Formula & Space group & Case & Functional & Remark & Result \\
\hline
reaction N2H4* → 2 NH2* on Rh(111) precovered with 2.5 Me-amd per nm² & - & 1.57 nm² cell, Me-amd: N,N'-dimethylacetamidinate & rev-vdW-DF2 & - & N-N distance in the transition state (breaking bond) 2.04 Å; magnitude of the transition state's imaginary frequency (rigid slab) 234 cm-1; net Bader charge on the adsorbate in the transition state -0.13 e; zero-point correction to the forward barrier -0.12 eV \\
clean (0001) surface of hexagonal La$_{2}$O$_{3}$ & - & O atom (bonded to H and C, and to La of the surface; donating an H bond to O) of intact adsorbed MeOH, adsorbed at an areal density of 0.83/nm² & r2SCAN ΔSCF on r2SCAN+rVV10 geometries & its lab check passed, but had no case like this; the substrate's O line converged slowly; at best metastable, as a reacted form is lower & initial-state part of the O 1s shift (relative to the substrate's own line) 1.93 eV \\
a-SiO$_{2}$, surface OH number density = 4.1 per nm² & - & etch step (*O)SiF3 + HF(g) → *OH + SiF4(g) (HF breaking the last Si-O back bond; once the site has reacted with 2 HF), initial Si site coordination: 3 F at 1.56/1.57/1.57 Å + 1 O at 1.60 Å, A$_{cell}$ = 1.45 nm² & r2SCAN+rVV10 & one patch of a glass that a learned potential made; one site of one small amorphous model; the surface is metastable, as it has a lower form & zero-point correction to the adsorption energy before reaction 0.08 eV \\
cubic Y2O3 & Ia-3 & F on O's site next to N on O's site, charge +1, spin 1/2, about C1 symmetry, nucleus: O with 4 Y at 2.25 to 2.36 Å, 2.99 Å from the atom with the most spin & HSE06 & - & isotropic ¹⁷O hyperfine coupling a -2.74 MHz; axial ¹⁷O hyperfine coupling b (A∥ = a + 2b) -2.50 MHz; quadrupole coupling eQVzz/h of ¹⁷O -0.63 MHz; field-gradient asymmetry η 0.25; net spin on the atom (in its Voronoi cell) 0.013 electrons; net p spin on the atom (in its PAW sphere) 0.011 electrons \\
β-Si$_{3}$N$_{4}$ & #176 & Si$_{N}$–Mg$_{Si}$ pair, charge state +1, at the N site with 3 Si neighbors at 1.73 Å & r2SCAN & - & Bader charge of N (mean over 2 atoms 3.1 Å from the defect's centre) -2.31 e; Bader charge of Si (mean over 2 atoms 3.3 Å from the defect's centre) 3.08 e; Bader charge of N (mean over 2 atoms 3.4 Å from the defect's centre) -2.30 e; Bader charge of N (one atom 3.5 Å from the defect's centre) -2.31 e; Bader charge of N (mean over 2 atoms 4.1 Å from the defect's centre) -2.31 e; Bader charge of N (one atom 4.3 Å from the defect's centre) -2.31 e \\
ferroelectric orthorhombic (Pca2_1) Hf$_{0.5}$Zr$_{0.5}$O$_{2}$(111) sandwiched between short-circuited Pt(111) electrodes & - & 6 cation planes thick, ordered alloy, fcc Pt strained to fit the film, abrupt single-domain model, polarization counted from cubic fluorite, with W in place of all the outermost cations and 1 O added for each outermost cation at its top interface & PBEsol on r2SCAN+rVV10 geometries & not checked against measurements; an electrode reconstructed; sensitive to spin & difference between the polarities in the two interfaces' mean electron barrier (polarized up minus down) -0.18 eV \\
amorphous InGaZnO$_{4}$ with a low mass density of 4.75 g cm⁻³ & - & O atom (neighbours Zn at 1.91 Å (which has 3 O), In at 2.10 Å (5 O), In at 2.10 Å (4 O); 2.87 Å from the defect) at an O vacancy (charge 0; the missing O was bonded to 2 In, 1 Ga and 1 Zn; nearest metals Zn at 1.8 Å, Ga at 1.9 Å, In at 2.6 Å, In at 2.6 Å and Ga at 3.3 Å) & r2SCAN with half a core hole & such values missed their lab check; a learned potential made the glass & shift of the onset of the O K-edge absorption (relative to the same atom without the defect) -0.39 eV; shift of the centroid of the O K-edge absorption (relative to the same atom without the defect) -0.06 eV \\
a-In-Zn-O (cation ratio In:Zn = 1:1) & - & O atom (bonded to 3 In and 1 Zn at 1.99 to 2.38 Å), undefected host, quenched structure no. 7 & HSE06 on r2SCAN geometries & such values missed their lab check; a learned potential made the glass; the sign means little, as η is near 1 & quadrupole coupling C_Q of ¹⁷O -2.15 MHz \\